Computed values

formula	symmetry	case	functional	remark	result
delta-Al₃Ni₂	P-3m1, #164	-1% uniaxial strain parallel to [11-20]	HISS	-	lowest optical phonon at the zone centre (negative if imaginary) 212.6 cm⁻¹
MgCdHg2Te4	I-42m	-	PBE0	-	computed smallest direct gap 1.613 eV
BaTeSe₂	P4mm, #99	-	PET-OMAD-S (machine-learned potential)	without LO-TO splitting	top optical phonon 134 cm⁻¹
trirutile MgBi₂O₆	-	-	BEEF-vdW	-	lowest optical phonon at the zone centre (negative if imaginary) 65.39 cm⁻¹